Calculated properties

OH-covered amorphous HfO₂ (6.7 nm⁻²) whose OH was then replaced by F at 0.8 nm⁻², recoil ejection of HfF from the surface, kick along the outward normal to the group HfF as a whole, which has 6 Hf-O bonds to the surface and whose Hf lies 1.67 Å below the highest atom, 1.19 nm² cell at 0 K, one trajectory after a recoil of 15.4 eV, the departing fragment being the kicked atoms with any ligands that hung on them, less any that have broken away
functional: r2SCAN molecular dynamics
remark: may be off, as the trajectory didn't conserve energy well; a learned potential made the glass
kinetic energy of the departing fragment along the surface normal at t = 137.63 fs: 2.62 eV
kinetic energy of the departing fragment along the surface normal at t = 170.62 fs: 2.36 eV
kinetic energy of the departing fragment along the surface normal at t = 200.13 fs: 3.61 eV
kinetic energy of the departing fragment along the surface normal at t = 228.26 fs: 2.93 eV
kinetic energy of the departing fragment along the surface normal at t = 258.12 fs: 2.62 eV

HCl-dosed clean amorphous InGaZnO₄, 6.0 HCl/nm², recoil ejection of GaCl from the surface, kick along the outward normal to the group GaCl as a whole with ligands that it shared with its neighbours, which has 4 Ga-O and 1 Cl-Zn bonds to the surface and whose Ga lies 3.52 Å below the highest atom, 1.16 nm² cell at 0 K, one trajectory after a recoil of 14.28 eV, the departing fragment being the kicked atoms with any ligands that hung on them, less any that have broken away
functional: r2SCAN molecular dynamics
remark: may be off, as the trajectory didn't conserve energy well; a learned potential made the glass
kinetic energy of the departing fragment along the surface normal at t = 106.3 fs: 2.26 eV
kinetic energy of the departing fragment along the surface normal at t = 133.3 fs: 1.49 eV
kinetic energy of the departing fragment along the surface normal at t = 167.8 fs: 1.19 eV
kinetic energy of the departing fragment along the surface normal at t = 202.3 fs: 0.86 eV
kinetic energy of the departing fragment along the surface normal at t = 248.8 fs: 0.24 eV